GGA-PBEsol gives CeSeH in P6₃/mmc, #194 a lowest optical phonon at the zone centre (negative if imaginary) of 98.72 cm⁻¹.
EAM (force field) predicts that Au₄Pt in I4/m, #87 has a lowest optical phonon at the zone centre (negative if imaginary) of 78.56 cm⁻¹.